Calculated properties

At the EAM (force field) level, the Pt$_{5}$PdCu$_{4}$ (110) surface in P4/mmm, tetragonal (3.9 Å slab) shows a surface energy σ of 2.5 J m-2. At the LDA level, the Pb$_{3}$SnS$_{3}$Se (11$\bar{2}$0) surface in R3m, rhombohedral (4.2 Å slab) (remark: doubtful: it includes the strain energy of another functional's geometry) shows a surface energy σ of 0.3 J m-2. According to HISS, the (11-20) surface of Y5CN4 in R-3m (3.4 Å film) (remark: doubtful: it includes the strain energy of another functional's geometry) has a surface energy σ of 1.8 J m-2. According to PBEsol, the MgGaAs (001) surface in C2, monoclinic (15.0 Å slab) has a surface energy σ of 0.4 J m-2.